First-principles data

compound & symmetry & theory & remark & energy of mixing from Ba2La2CoTe2O12 and Sr2La2CoTe2O12 in the R-3 structure [meV/atom] \\
\hline
BaSrLa$_{2}$CoTe$_{2}$O$_{12}$ & #146 & LDA+U & doubtful: it includes the strain energy of another functional's geometry & 2.509 \\